ordered MgMnS1.5Se0.5 (R-3m, no. 166) by PET-OMat-S (machine-learned potential) (remark: not the ground state; without LO-TO splitting) => highest zone-center phonon 351 cm-1
ordered Sr0.5Ca0.5Pb2O5 (P1, no. 1) by MACE-MPA-0 (machine-learned potential) (remark: without LO-TO splitting) => highest zone-center phonon 571 cm-1
Y5CSe4 (I4/m, no. 87) by SevenNet-0 (machine-learned potential) (remark: without LO-TO splitting) => highest zone-center phonon 381 cm-1
AlCuW (Imma, no. 74) by EAM (force field) (remark: without LO-TO splitting) => highest zone-center phonon 460 cm-1
Zn2Au2LaMg (C2/m, no. 12) by DFT (PBEsol) (remark: doubtful: it relaxed to a cell whose proportions differ from the given one's by over 8%; without LO-TO splitting) => highest zone-center phonon 216 cm-1
C7H5As (Pc, no. 7) by r2SCAN+D3(BJ)-ATM (remark: without LO-TO splitting) => highest zone-center phonon 3424 cm-1
CdUSr2O6 (Fm-3m, no. 225) by MACE-MPA-0 (machine-learned potential) (remark: without LO-TO splitting) => highest zone-center phonon 758 cm-1
Al4NP2As (Pmm2, no. 25) by GFN1-xTB (tight binding) (remark: without LO-TO splitting) => highest zone-center phonon 461 cm-1
C7H13Cl2N (P212121), at 0.5 GPa by r2SCAN+D3(BJ) (remark: without LO-TO splitting) => highest zone-center phonon 3144 cm-1
FeAc2NaS6 (Fm-3m, no. 225) by DFT (PBEsol) (remark: without LO-TO splitting) => highest zone-center phonon 415 cm-1
Ag2TlCsBr4 (I222, no. 23) by r2SCAN meta-GGA (remark: without LO-TO splitting) => highest zone-center phonon 222 cm-1
TlBa2PCl2 (P-6m2, no. 187) by DFT-LDA (remark: without LO-TO splitting) => highest zone-center phonon 252 cm-1